compound  space group  theory  result
CuCo2Sn2  Pmma, No. 51  PET-OMat-S (machine-learned potential)  isotropic shear modulus μ (Hill approximation) 57.41 GPa; Young's modulus (Voigt–Reuss–Hill average) 150.0 GPa; Poisson's ratio νH in the Hill approximation 0.306; longitudinal sound speed in the polycrystalline material 4.800 km/s; vt (polycrystal) 2.536 km/s; Debye temperature (elastic) 337.9 K
Ag3Pt3NiSn  Amm2, No. 38  r2SCAN  volume 16.0 A^3/atom
Ti5Pb4  I4/mmm, No. 139  PBEsol  mean density of states in a window of roughly ±0.2 eV centred on EF 0.932 states/eV per atom; spin polarization ratio near the Fermi energy -6.89 %; maximum local spin moment 0.425 μ_B
AuO2F  C2221, No. 20  HSEsol  calculated bandgap 1.76 eV